Calculated properties

Formula; Case; Method; Remark; Reaction energy at infinite separation of the adsorbed species [eV]
BHOC(CF3)(CHC(CF3)(O))(a) → BOC(CF3)(CHC(CF3)(O))(a) + H(a) on ruthenium(0001); -; rev-vdW-DF2; not checked against measurements; 0.00
Sc(CH3NCH2)* → Sc* + CH3NCH2* on the Al/Sc-terminated (111) surface of Al3Sc; -; optB88-vdW//rev-vdW-DF2; this method puts whole depositions too far uphill; 0.45
the reaction CH3CCHC(CH3)O* → CH3CCHCCH3* + O* on Al-terminated θ-CuAl2(001); -; r²SCAN+rVV10//rev-vdW-DF2; not checked against measurements; -1.27
N2H4* → 2 NH2* on CH2CHCH2-precovered Mo(110) (2.7 CH2CHCH2/nm²); cell cross-section 1.12 nm^2; optB88-vdW//rev-vdW-DF2; not checked against measurements; -3.05
the reaction TiBr4* + SiCl3* → TiBr3* + SiBrCl3* on Si-terminated C49-TiSi2(021) (axes a < c < b); -; RPBE//rev-vdW-DF2; "this method puts whole depositions too far uphill; the surface itself rearranges"; 0.20
CHC(O)CHO(ads) → CHC(O)CO(ads) + H(ads) on the Cu(111) surface; -; r²SCAN+rVV10//rev-vdW-DF2; not checked against measurements; 0.55
reaction Ti(CH3)* → Ti* + CH3* on Al-terminated Al3Ti(110); -; RPBE//rev-vdW-DF2; this method puts whole depositions too far uphill; 0.47
the reaction HCO* → CO* + H* on Si-terminated IrSi(011) (axes b < a < c); -; rev-vdW-DF2; not checked against measurements; -0.10